Calculated properties

crystal & space group & case & functional & remark & result \\
\hline
alpha-quartz O$_2$Si & - & Zr–F defect pair (Zr$_\text{Si}$–F$_\text{O}$), charge 0, spin 1/2, about C1 symmetry, nucleus: O with 1 Si at 1.60 Å and 1 Zr at 1.93 Å, 1.93 Å from the atom with the most spin & r2SCAN on HSE06 geometries & this charge is never the stable one; in a test radical the isotropic part was over 25% off the all-electron value & isotropic ¹⁷O hyperfine coupling a 2.97 MHz; axial ¹⁷O hyperfine coupling b (A∥ = a + 2b) -0.89 MHz \\
monoclinic HfO$_2$ & - & N–La defect pair (N$_\text{O}$–La$_\text{Hf}$), charge -1, spin 1/2, on the O site with 4 Hf at a mean 2.20 Å, about C1 symmetry, nucleus: O with 2 Hf at 1.97 to 2.05 Å and 1 La at 2.23 Å, 4.45 Å from the atom with the most spin & PBEsol on HSE06 geometries & this charge is never the stable one & isotropic ¹⁷O hyperfine coupling a -8.27 MHz; axial ¹⁷O hyperfine coupling b (A∥ = a + 2b) -5.57 MHz; quadrupole coupling eQVzz/h of ¹⁷O 1.12 MHz; net spin on the atom (in its Voronoi cell) 0.034 electrons \\
α-Al$_2$O$_3$ & - & Zr–Y defect pair (Zr$_\text{Al}$–Y$_\text{Al}$), charge 0, spin 1/2, about C3 symmetry, nucleus: O with 2 Al at 1.83 to 1.84 Å, 1 Zr at 2.16 Å and 1 Y at 2.28 Å, 2.16 Å from the atom with the most spin, mean of 3 alike & PBEsol on HSE06 geometries & - & isotropic ¹⁷O hyperfine coupling a -3.94 MHz; axial ¹⁷O hyperfine coupling b (A∥ = a + 2b) -3.87 MHz; quadrupole coupling eQVzz/h of ¹⁷O -3.19 MHz; net spin on the atom (in its Voronoi cell) 0.045 electrons \\
monoclinic ZrO2 & P21/c & Al on Zr's site next to N on O's site, charge +3, spin 1/2, on the O site with 3 Zr at a mean 2.09 Å, about C1 symmetry, nucleus: O with 1 Al at 1.84 Å and 3 Zr at 2.21 to 2.28 Å, 2.63 Å from the atom with the most spin & DD-PBE0 on HSE06 geometries & - & isotropic ¹⁷O hyperfine coupling a -2.65 MHz; axial ¹⁷O hyperfine coupling b (A∥ = a + 2b) -2.21 MHz; net spin on the atom (in its Voronoi cell) 0.012 electrons \\
beta-Ga2O3 & C2/m & Rh on Ga's site, charge +1, spin 1/2, on the Ga site with 6 O at a mean 2.00 Å, about Cs symmetry, nucleus: O with 3 Ga at 1.90 to 2.13 Å and 1 Rh at 1.98 Å, 1.98 Å from the atom with the most spin & HSE & - & isotropic ¹⁷O hyperfine coupling a -1.27 MHz; axial ¹⁷O hyperfine coupling b (A∥ = a + 2b) -5.39 MHz; net spin on the atom (in its Voronoi cell) 0.022 electrons; net p spin on the atom (in its PAW sphere) 0.012 electrons \\
HfO$_4$Zr & Pc & W–Sc defect pair (W$_\text{Hf}$–Sc$_\text{Hf}$), polar orthorhombic phase, Hf and Zr in alternate (001) planes, charge 0, spin 1/2, about C1 symmetry, nucleus: O with 1 W at 2.06 Å, 2 Zr at 2.17 to 2.30 Å and 1 Hf at 2.28 Å, 2.06 Å from the atom with the most spin & HSE & - & isotropic ¹⁷O hyperfine coupling a 0.46 MHz; axial ¹⁷O hyperfine coupling b (A∥ = a + 2b) -4.92 MHz; quadrupole coupling eQVzz/h of ¹⁷O -2.14 MHz; field-gradient asymmetry η 0.69; net spin on the atom (in its Voronoi cell) 0.038 electrons; net p spin on the atom (in its PAW sphere) 0.011 electrons \\